We ran r2SCAN meta-GGA on Hf4CNS2 in P-3m1 and found that its ρ × λ (worst axis) is 29.0 ×10⁻¹⁶ Ω m².
When Ca$_{2}$IrZn$_{3}$Ge$_{4}$ in P$\bar{4}$m2, No. 115 is calculated with r2SCAN meta-GGA, the ρ × λ (worst axis) is 25.2 ×10⁻¹⁶ Ω m².
We ran r2SCAN meta-GGA on MnRh2Te2Se2 in C2/m and found that its ρ × λ (worst axis) is 345 ×10⁻¹⁶ Ω m².
We ran r2SCAN meta-GGA on Fe$_{4}$Ni$_{15}$Si in P4/mmm, No. 123 and found that its ρ × λ (worst axis) is 16.0 ×10⁻¹⁶ Ω m² and its transport spin polarization is 67 %.
We ran r2SCAN meta-GGA on Y$_{3}$NbAl$_{8}$ in R3m, No. 160 and found that its ρ × λ (worst axis) is 46.7 ×10⁻¹⁶ Ω m².
We ran r2SCAN meta-GGA on AuHf3N in Cmcm and found that its ρ × λ (worst axis) is 26.6 ×10⁻¹⁶ Ω m².
We ran r2SCAN meta-GGA on NbPd$_{6}$Ag$_{5}$ in Cmmm, No. 65 and found that its ρ × λ (worst axis) is 24.4 ×10⁻¹⁶ Ω m².
When ZrCu$_{4}$Ge$_{2}$ in P4$_{2}$/mnm, No. 136 is calculated with r2SCAN meta-GGA, the ρ × λ (worst axis) is 17.6 ×10⁻¹⁶ Ω m².
We ran r2SCAN meta-GGA on V5Cr4Co in P4/mmm and found that its ρ × λ (worst axis) is 16.3 ×10⁻¹⁶ Ω m² and its transport spin polarization is -21 %.
We ran r2SCAN meta-GGA on CaAu in Cmcm and found that its ρ × λ (worst axis) is 20.0 ×10⁻¹⁶ Ω m².
We ran r2SCAN+rVV10 on La$_{6}$Sn$_{2}$SbSe$_{3}$ in C2/m, No. 12 and found that its ρ × λ (worst axis) is 59.8 ×10⁻¹⁶ Ω m².
We ran r2SCAN meta-GGA on Fe$_{6}$AlB$_{2}$ in Immm, No. 71 and found that its ρ × λ (worst axis) is 19.1 ×10⁻¹⁶ Ω m² and its transport spin polarization is 48 %.